Nd2GeB2O8 in Pbcn; DFT (r2SCAN); 5d-projected electron count per Nd site in the occupied bands: 1.1; centre of gravity of the occupied Nd 5d states with respect to the top of the valence band: -2.47 eV; 4s-projected electron count per Ge site in the occupied bands: 0.6; centre of gravity of the occupied Ge 4s states with respect to the top of the valence band: -7.12 eV; 4p-projected electron count per Ge site in the occupied bands: 1.0; centre of gravity of the occupied Ge 4p states with respect to the top of the valence band: -3.91 eV
rhombohedral La2Ge2Te in R-3m, no. 166; r²SCAN+rVV10; 5d-projected electron count per La site in the occupied bands: 2.1; 4f-projected electron count per La site in the occupied bands: 0.2; EF-referenced center of mass of the occupied La 4f partial DOS: -1.93 eV; 4s-projected electron count per Ge site in the occupied bands: 1.3; EF-referenced center of mass of the occupied Ge 4s partial DOS: -8.68 eV; 4p-projected electron count per Ge site in the occupied bands: 2.7